Calculated properties

formula, theory, energy relative to the starting structure [eV]
"defect of charge +2 formed by adding 1 Al, 1 Si and 1 H to silicon (geometry 324009)", r²SCAN, 0.64